Computed values

SiH2 adsorbed on bare monoclinic HfO2(-111), coverage 0.76 per nm², intact by r2SCAN+rVV10 (remark: a bond of the surface opens) → net QTAIM charge of the adsorbate 1.63 e, adsorbate-induced shift of the vacuum level -0.16 eV
the gas-phase reaction Sc(Me-amd)Cp2 → Sc(Me-amd)Cp + Cp, Me-amd: N,N'-dimethylacetamidinate by optB88-vdW//PBE0-D3(BJ) (remark: not checked against measurements) → ΔH_r(T = 298 K) 392.5 kJ mol⁻¹
aqueous conversion of [Cu(C3H6NO2)(H2O)4]⁺ (octahedral, doublet, ligand bound by 1 amine N and 1 carboxyl O) to [Cu(C3H6NO2)(H2O)2]⁺ (square planar, doublet, ligand bound by 1 amine N and 1 carboxyl O), balanced by liquid water; ligand, in any protonation state: β-alaninate by r2SCAN-D4/SMD//B3LYP-D4 with no outer waters (remark: not checked against measurements) → ΔG°(25 °C) 11.9 kJ mol⁻¹
amorphous SiOCN network in which 11% of the atoms are hydrogen (simulation cell Si₄₀O₄₀N₁₈C₁₀H₁₄), one NH3 molecule, at one cell's bottleneck, in a ring of 8 Si, 1 C, 2 N and 5 O atoms, centred 2.03 Å from the nearest atom of the undisturbed glass, closest contact H to H 2.07 Å by PBE0-D3(BJ) on r2SCAN+rVV10 geometries (remark: not checked against measurements; the glass is a bond-switching model) → overall permeation barrier along the optimal minimum-energy path (MEP) through the glass, referenced to the isolated gas species 0.18 eV, overall diffusion barrier along the optimal minimum-energy path (MEP) through the glass, referenced to the lowest-energy site 0.92 eV
low quartz (silicon dioxide), substitutional boron on the silicon site, charge +1, spin 1, about C2 symmetry, nucleus: O with 1 B at 1.41 Å and 1 Si at 1.66 Å, 2.2 Å from the atom with the most spin, mean of 2 alike by HSE (remark: a lower, rearranged state exists; HSE06, which gave the structure, may spread the hole too far) → ¹⁷O principal hyperfine coupling constant (smallest in magnitude) -1.75 MHz, principal component of A(¹⁷O) with the second-largest magnitude 2.33 MHz, principal component of A(¹⁷O) with the largest absolute value -79.9 MHz, core spin-polarisation contribution to A_iso(¹⁷O) 23.9 MHz
ordered GeSe₀.₇₅S₀.₂₅ (P1̄, #2), substitutional aluminum on the germanium site, an ordered alloy, on the 2i site with 1 S + 2 Se neighbours at a mean 2.53 Å by HSE (remark: not checked against measurements) → highest stable charge state 1 e, lowest stable defect charge state -1 e
zinc blende Si₀.₅Ge₀.₅, gold hopping between interstitial positions, an ordered alloy, path: the lowest for long-range travel, charge -1 by GGA-PBEsol (remark: a rival form or path lies close; not checked against measurements) → pressure derivative of the migration barrier, dE_m/dP 0.2 Å³, rate of change of the diffusion barrier with equibiaxial tensile strain in the (001) plane -1 meV/%, minimum strain derivative of the migration barrier over orientations, uniaxial stress along [110] (tensile strain positive) -56 meV/%, upper limit over orientations of the slope of hopping barrier versus tensile strain, uniaxial loading along [110] 55 meV/%
LuOs₃B₂ (P6/mmm, #191), r2SCAN structure by GGA-PBEsol → v_F (Fermi-surface average) 5.08 ×10⁵ m/s